{"compound": "AsBa2In2P3Sr", "space_group": "Cm, monoclinic", "method": "PET-MAD-S 1.6 (machine-learned potential)", "transverse acoustic velocity vT in polycrystalline form [km/s]": 2.199, "Debye temperature ΘD from the average sound velocity [K]": 237.7}
{"compound": "BaCl4", "space_group": "P-1, triclinic", "method": "PBEsol", "transverse acoustic velocity vT in polycrystalline form [km/s]": 1.554, "Debye temperature ΘD from the average sound velocity [K]": 170.9}
{"compound": "BaCa2S3", "space_group": "Immm, orthorhombic", "method": "HSEsol", "transverse acoustic velocity vT in polycrystalline form [km/s]": 3.188, "Debye temperature ΘD from the average sound velocity [K]": 356.7}
{"compound": "CoNa3O6Ti2", "space_group": "C2/m, monoclinic", "method": "SevenNet-0 (machine-learned potential)", "transverse acoustic velocity vT in polycrystalline form [km/s]": 3.323, "Debye temperature ΘD from the average sound velocity [K]": 499.8}
{"compound": "Ca7MgSi4", "space_group": "P-43m, cubic", "method": "PBEsol", "transverse acoustic velocity vT in polycrystalline form [km/s]": 3.465, "Debye temperature ΘD from the average sound velocity [K]": 374.3}
{"compound": "Rb2MgO2", "space_group": "Ibam", "method": "PBEsol", "transverse acoustic velocity vT in polycrystalline form [km/s]": 1.746, "Debye temperature ΘD from the average sound velocity [K]": 220.7}
{"compound": "ordered LiAlSi0.5Ge0.5", "space_group": "P-4m2, tetragonal", "method": "LDA", "transverse acoustic velocity vT in polycrystalline form [km/s]": 4.452, "Debye temperature ΘD from the average sound velocity [K]": 569.8}
{"compound": "Na4TlI5", "space_group": "Immm", "method": "PBEsol", "transverse acoustic velocity vT in polycrystalline form [km/s]": 1.362, "Debye temperature ΘD from the average sound velocity [K]": 138.7}
{"compound": "Al4As2NP", "space_group": "R3m, rhombohedral", "method": "HSE06", "transverse acoustic velocity vT in polycrystalline form [km/s]": 3.092, "Debye temperature ΘD from the average sound velocity [K]": 388.3}
{"compound": "Be2BiSb3Si2", "space_group": "C2, monoclinic", "method": "PET-OMAD-S (machine-learned potential)", "transverse acoustic velocity vT in polycrystalline form [km/s]": 2.479, "Debye temperature ΘD from the average sound velocity [K]": 281.1}
{"compound": "RbGaBr2Cl", "space_group": "P-1", "method": "PET-OMat-S (machine-learned potential)", "transverse acoustic velocity vT in polycrystalline form [km/s]": 0.815, "Debye temperature ΘD from the average sound velocity [K]": 80.49}
{"compound": "CsK3Ag2As2", "space_group": "Pm", "method": "HSE06", "transverse acoustic velocity vT in polycrystalline form [km/s]": 1.490, "Debye temperature ΘD from the average sound velocity [K]": 155.5}
{"compound": "BaAu2SnSe4", "space_group": "I222", "method": "PBEsol", "transverse acoustic velocity vT in polycrystalline form [km/s]": 1.154, "Debye temperature ΘD from the average sound velocity [K]": 127.2}
{"compound": "Ba5SrZrO8", "space_group": "Immm", "method": "SevenNet-0 (machine-learned potential)", "transverse acoustic velocity vT in polycrystalline form [km/s]": 2.626, "Debye temperature ΘD from the average sound velocity [K]": 316.8}
{"compound": "Cd2NaSScSe3", "space_group": "Cm, monoclinic", "method": "PBEsol", "transverse acoustic velocity vT in polycrystalline form [km/s]": 1.471, "Debye temperature ΘD from the average sound velocity [K]": 163.5}
{"compound": "Cu2TlAlSe3S", "space_group": "P1", "method": "PBEsol", "transverse acoustic velocity vT in polycrystalline form [km/s]": 2.029, "Debye temperature ΘD from the average sound velocity [K]": 241.0}